When Fe$_{12}$NiGe$_3$ [Pm$\bar{3}$m, cubic] is calculated with DFT-r2SCAN (remark: elastically unstable), the calculated density is 8.20 g/cm3. When SrPd$_2$Si [Cmcm, orthorhombic] is calculated with DFT-r2SCAN (remark: elastically unstable), the calculated density is 6.59 g/cm3. We ran DFT-r2SCAN on PuGa$_6$ [P4/nbm, tetragonal] and found that its calculated density is 8.13 g/cm3. When AsSe$_5$ [Cm, monoclinic] is calculated with r²SCAN+rVV10, the calculated density is 5.30 g/cm3. We ran DFT-r2SCAN on Tb5Tl3 [P63/mcm] and found that its calculated density is 9.96 g/cm3. We ran DFT-r2SCAN on Ca$_3$La$_3$Sn$_4$ [Amm2, orthorhombic] and found that its calculated density is 5.17 g/cm3. When Ba$_2$NiMnClF$_7$ [P2$_1$/m, monoclinic] is calculated with r²SCAN+U, the calculated density is 4.79 g/cm3. When Ti$_6$NbPd$_5$ [Immm, orthorhombic] is calculated with DFT-r2SCAN, the calculated density is 7.98 g/cm3. When (NH4)2TiF6 [P-3m1] is calculated with r²SCAN+rVV10, the calculated density is 2.43 g/cm3. When Na$_2$LiB$_5$P$_2$O$_{14}$ [P2$_1$/m, monoclinic] is calculated with DFT-r2SCAN, the calculated density is 2.30 g/cm3. In the lab, Na2LiB5P2O14 (monoclinic) shows a density of 2.309 g/cm³ (single crystal, from X-ray cell). We ran DFT-r2SCAN on Yb$_2$Cu(SO$_4$)$_2$(TeO$_3$)$_2$ [P$\bar{1}$, triclinic] and found that its calculated density is 5.34 g/cm3. When BaAu5Si2 [Pnma] is calculated with DFT-r2SCAN, the calculated density is 11.7 g/cm3.